{"formula": "bismuth tribromide", "sg": "R-3c", "xc": "a fit to the RPA's screening (on r2SCAN's bands)", "range-separation parameter [Å⁻¹]": 1.13}
{"formula": "Na2TlTaSe4", "sg": "I-42m", "xc": "a fit to the RPA's screening (on r2SCAN's bands)", "range-separation parameter [Å⁻¹]": 1.15}
{"formula": "AgAlSiTe4", "sg": "I-4", "xc": "a fit to the RPA's screening (on r2SCAN's bands)", "range-separation parameter [Å⁻¹]": 1.17}
{"formula": "chalcopyrite copper gallium selenide", "sg": "I-42d", "xc": "a fit to the RPA's screening (on r2SCAN's bands)", "range-separation parameter [Å⁻¹]": 1.21}
{"formula": "Ba3PCl3", "sg": "Pm-3m", "xc": "a fit to the RPA's screening (on r2SCAN's bands)", "range-separation parameter [Å⁻¹]": 1.13}
{"formula": "HgZnSe2", "sg": "P-4m2", "xc": "a fit to the RPA's screening (on r2SCAN's bands)", "range-separation parameter [Å⁻¹]": 1.19}
{"formula": "SnBrF", "sg": "Pnma", "xc": "a fit to the RPA's screening (on r2SCAN's bands)", "range-separation parameter [Å⁻¹]": 1.20}
{"formula": "Cs2MgH4", "sg": "I4/mmm", "xc": "a fit to the RPA's screening (on r2SCAN's bands)", "range-separation parameter [Å⁻¹]": 1.19}
{"formula": "NaH2S(SeH)", "sg": "P21", "xc": "a fit to the RPA's screening (on r2SCAN's bands)", "range-separation parameter [Å⁻¹]": 1.13}
{"formula": "alpha-tin(II) selenide", "xc": "a fit to the RPA's screening (on r2SCAN's bands)", "range-separation parameter [Å⁻¹]": 1.19}
{"formula": "BaI2", "sg": "Pmn21", "xc": "a fit to the RPA's screening (on r2SCAN's bands)", "range-separation parameter [Å⁻¹]": 1.14}
{"formula": "ZnGa2GeO6", "sg": "R3", "xc": "a fit to the RPA's screening (on r2SCAN's bands)", "range-separation parameter [Å⁻¹]": 1.51}
{"formula": "GaSe", "sg": "P-3m1", "xc": "a fit to the RPA's screening (on r2SCAN's bands)", "range-separation parameter [Å⁻¹]": 1.20}